First-principles data

Task: estimate the DFT-r2SCAN result for ordered Nb0.75Ta0.25O2 (Cmmm, no. 65) (cell parameters taken from Nb3VO8) (remark: doubtful).
Answer: ⟨dNN⟩ (Ta site, 6-fold coordination) 1.993 Å

Task: estimate the DFT-PBE result for Ta2TiRuO8 (P2/m).
Answer: ⟨dNN⟩ (Ta site, 6-fold coordination) 2.020 Å

Task: estimate the DFT-PBE result for Hf2Ta5N7 (C2/m, no. 12).
Answer: ⟨dNN⟩ (Ta site, 6-fold coordination) 2.223 Å

Task: estimate the DFT-PBEsol result for Zr2Ta2WRe (C2/m).
Answer: ⟨dNN⟩ (Ta site, 6-fold coordination) 2.723 Å

Task: estimate the PBE+D3(BJ) result for TaW3Se6Te2 (Pm, no. 6).
Answer: ⟨dNN⟩ (Ta site, 6-fold coordination) 2.605 Å

Q: What does PBE+D3(BJ) give for TaPtS4 (P2/m, no. 10)?
A: The ⟨dNN⟩ (Ta site, 6-fold coordination) is 2.464 Å.

Task: estimate the PBE+D3(BJ) result for ordered TaMoSe3.5Te0.5 (Pm, no. 6).
Answer: ⟨dNN⟩ (Ta site, 6-fold coordination) 2.633 Å

Task: estimate the DFT-PBEsol result for Ta4VCr2N7 (C2/m, no. 12) (remark: doubtful).
Answer: ⟨dNN⟩ (Ta site, 6-fold coordination) 2.150 Å

Task: estimate the DFT-PBE result for Hf2TiTaO8 (P2/m).
Answer: ⟨dNN⟩ (Ta site, 6-fold coordination) 2.042 Å

Q: What does PBE+D3(BJ) give for ScTaCl8 (P2, no. 3)?
A: The ⟨dNN⟩ (Ta site, 6-fold coordination) is 2.378 Å.

Task: estimate the DFT-PBEsol result for HfTiTa2N4 (P2/m).
Answer: ⟨dNN⟩ (Ta site, 6-fold coordination) 2.194 Å

Task: estimate the DFT-PBEsol result for TiTa3O8 (P2/m, no. 10).
Answer: ⟨dNN⟩ (Ta site, 6-fold coordination) 2.033 Å

Q: What does DFT-PBE give for LiTaO3 (C2/c, no. 15)?
A: The ⟨dNN⟩ (Ta site, 6-fold coordination) is 2.002 Å.

Q: What does DFT-PBE give for Pb2BiTaS6 (C2/m, no. 12)?
A: The ⟨dNN⟩ (Ta site, 6-fold coordination) is 2.457 Å.

Task: estimate the PBE+D3(BJ) result for GaTaS2Se2 (Pm, no. 6).
Answer: ⟨dNN⟩ (Ta site, 6-fold coordination) 2.529 Å

Task: estimate the DFT-PBE result for Sr2InTaN4 (C2/m, no. 12).
Answer: ⟨dNN⟩ (Ta site, 6-fold coordination) 2.184 Å

Task: estimate the DFT-PBE result for Nb4TaN5 (C2/m).
Answer: ⟨dNN⟩ (Ta site, 6-fold coordination) 2.184 Å

Task: estimate the DFT-PBEsol result for LiTaP3O10H (C2, no. 5).
Answer: ⟨dNN⟩ (Ta site, 6-fold coordination) 2.091 Å